First-principles data

CdClI, F_{Cl} defect in a sheet, 1 in 12 / HSE06 / calculated largest energy gap near the Fermi level 3.840 eV / calculated ε(lowest unoccupied) − ε(highest occupied) 3.840 eV
(100) Fe2La2O3S2 surface in No. 139, 7.9 Å film / r²SCAN / magnetization M 0.9 Bohr magnetons per atom
Th3P4-type Gd3S4 / M06-SX / largest single-site spin moment (m_max) 7.021 μB
ZrPt5Zn4 in P4/mmm, (110) surface, 8.2 Å film / HSE06 / density of electronic states g(E) within roughly 0.2 eV on either side of the Fermi level 0.330 states/eV per atom